| compound | space group | theory | remark | bulk modulus K [GPa] | measured |
|---|---|---|---|---|---|
| tetragonal WPd₅Cu₄ | P4/mmm, tetragonal | GGA-PBEsol | - | 200 | - |
| Ba2SrFeO6 | I4/m | r²SCAN | doubtful: the cell is unstable against strain in DFT | 112 | - |
| tetragonal Ca₄Ru₄B₃C | I4mm, tetragonal | r²SCAN | doubtful | 47 | - |
| monoclinic SrZn₃ | C2/m, monoclinic | PET-OMAD-S (machine-learned potential) | - | 49 | - |
| tetragonal Cs₂TiBr₅I | I4mm, tetragonal | PET-MAD-S 1.6 (machine-learned potential) | - | 11 | - |
| Ge-I | - | PET-OMAD-S (machine-learned potential) | - | 63 | bulk modulus = 77.2 GPa |
| triclinic MgBi₄O₈ | P-1, triclinic | GGA-PBEsol | - | 87 | - |
| monoclinic Au₄Mg₂SiGeS₆Se₂ | Cm, monoclinic | PET-MAD-S 1.6 (machine-learned potential) | - | 42 | - |
| rhombohedral CrNbCN | R3m, rhombohedral | r²SCAN | - | 271 | - |
| monoclinic Pt₄CuGa | C2/m, monoclinic | PET-MAD-S 1.6 (machine-learned potential) | - | 199 | - |
| tetragonal TiTa₂Mo₃ | P4/mmm, tetragonal | GGA-PBEsol | - | 222 | - |
| wurtzite GaN | - | PET-MAD-S 1.6 (machine-learned potential) | - | 189 | bulk modulus = 195 GPa (wurtzite) |
| tetragonal MoPt₄ | I4/m, tetragonal | GGA-PBEsol | - | 298 | - |
| monoclinic Li₂TaO₃ | C2/m, monoclinic | GGA-PBEsol | - | 116 | - |
| hexagonal La₃CoGa₃Ge₂ | P-62m, hexagonal | GGA-PBEsol | - | 76 | - |
| monoclinic KRb₅Br₆ | Cm, monoclinic | r²SCAN | - | 14 | - |